Q: What does SG4 give for Sn4Cu5 (I4/mmm)?
A: The density of states within about 0.2 eV of the Fermi energy is 0.391 states/eV per atom.

Task: estimate the DFT-LDA result for SnTi3 (Pm-3m) (biaxially strained by +1.6% in the (001) plane, cell otherwise fixed) (remark: doubtful: the average over energy may be far from the value at the Fermi level itself, and can even change the other way).
Answer: density of states within about 0.2 eV of the Fermi energy 1.485 states/eV per atom

Q: What does DFT-LDA give for 1T-VTe2 (P-3m1) ((0001) in-plane biaxial strain of -3%)?
A: The density of states within about 0.2 eV of the Fermi energy is 0.914 states/eV per atom, the avg. Fermi velocity v_F is 2.971 10⁵ m/s, the maximum atom-resolved spin moment is 0.000 Bohr magnetons, the strain energy per atom is 17.69 meV per atom and the mean in-plane stress σ_∥ (positive = tensile) is -3.487 GPa.

Task: estimate the DFT (PBEsol) result for Cr3Si-type Nb3Si ((001) in-plane biaxial strain of -2.25%).
Answer: density of states within about 0.2 eV of the Fermi energy 1.152 states/eV per atom and mean in-plane stress σ_∥ (positive = tensile) -9.070 GPa

Q: What does DFT (r2SCAN) give for Al6CuNiIr2 (Amm2) (at 5 gigapascals)?
A: The density of states within about 0.2 eV of the Fermi energy is 0.310 states/eV per atom.

Q: What does MS-PBEl give for BiCuSr (P-6m2)?
A: The density of states within about 0.2 eV of the Fermi energy is 0.272 states/eV per atom and the avg. Fermi velocity v_F is 3.917 10⁵ m/s.

Task: estimate the BLYP result for Ga2Co2Ge (P-3m1) ((0001) in-plane biaxial strain of +1%).
Answer: density of states within about 0.2 eV of the Fermi energy 0.676 states/eV per atom

Q: What does r2SCAN+SOC give for Zr2S (P63/mmc)?
A: The density of states within about 0.2 eV of the Fermi energy is 0.390 states/eV per atom.